formula; space group; theory; remark; highest-frequency Γ mode without LO–TO splitting [cm⁻¹]
VCuNi; P6̄m2; HISS; without LO-TO splitting; 292